Simulation summary

formula & space group & functional & result \\
\hline
Tl$_2$SnO$_3$ & Pnma, No. 62 & DFT (r2SCAN) & shear modulus 24.1 GPa; Young's modulus 61.3 GPa; Poisson ratio 0.27; density 9.10 g/cm³; hydrostatic bulk modulus 40.1 GPa; universal anisotropy index 1.6 \\
Bi$_4$O$_5$Br$_2$ & P2$_1$, No. 4 & DFT (r2SCAN) & mean Bader basin volume (Bi) 20.6 Å³; mean Bader basin volume (O) 13.6 Å³; mean Bader basin volume (Br) 37.4 Å³ \\
GeO$_2$N & Pm, No. 6 & r2SCAN+rVV10 & hole mass (along b) 1.2 m_e; hole mass (along a) 5.4 m_e \\
Y2Pt4GaAl & P-3m1 & DFT (r2SCAN) & plasma frequency 4.87 eV; rms Fermi velocity 5.91 ×10⁵ m/s; resistivity times mean free path 13.6 ×10⁻¹⁶ Ω m²; lowest plasma frequency 4.08 eV; highest plasma frequency 5.23 eV; resistivity times mean free path along best axis 12.5 ×10⁻¹⁶ Ω m² \\
CsNpSbO$_6$ & Imma, No. 74 & DFT (r2SCAN) & nearest neighbours (Sb–O) 1.96 Å; nearest neighbours (Np–O) 2.04 Å; nearest neighbours (Cs–O) 3.20 Å \\
FrLiSnF$_6$ & P312, No. 149 & r2SCAN shifted to the HSE06 gap & onset of direct absorption at 1 per μm 7.55 eV; calculated onset above band gap 0.16 eV; onset of direct absorption at 10 per μm 8.24 eV; direct absorption at 589 nm 0.00 per μm; efficiency of an ideal solar cell 0.5 μm thick by direct absorption 0.0 % \\
Fr$_2$KI$_3$ & P$\bar{3}$m1, No. 164 & r2SCAN shifted to the HSE06 gap + SOC & refractive index at 589 nm (across c) 1.77; refractive index at 589 nm (along c) 1.78 \\
Pd$_2$AuGa$_2$ & P4/mbm, No. 127 & DFT (r2SCAN) & electrons per atom (filled shells, Ga 4p) 2.2; band centre from the Fermi level (filled shells, Ga 4p) -3.99 eV \\
TlPbAlF$_6$ & Imma, No. 74 & r2SCAN shifted to the HSE06 gap + SOC & onset of direct absorption at 1 per μm 5.33 eV; calculated onset above band gap 0.09 eV; onset of direct absorption at 10 per μm 5.69 eV; direct absorption at 589 nm 0.00 per μm; efficiency of an ideal solar cell 0.5 μm thick by direct absorption 0.0 % \\
Y$_2$Pt$_3$GaGe$_4$ & P$\bar{4}$m2, No. 115 & DFT (r2SCAN) & mean interband ε2 from 800 to 2500 nm 29 \\
K$_2$Li$_2$SnTe$_4$ & Fmm2, No. 42 & r2SCAN+rVV10 & electrons per atom (filled shells, K 3p) 6.0; band centre from the valence band top (filled shells, K 3p) -13.84 eV; electrons per atom (filled shells, Sn 5s) 1.4; band centre from the valence band top (filled shells, Sn 5s) -7.48 eV; electrons per atom (filled shells, Sn 5p) 2.3; electrons per atom (filled shells, Te 5s) 1.8 \\
GdRu$_2$SiC & Cmcm, No. 63 & DFT (r2SCAN) & permittivity at 633 nm (ε1) 3.2; permittivity at 633 nm (ε2) 19 \\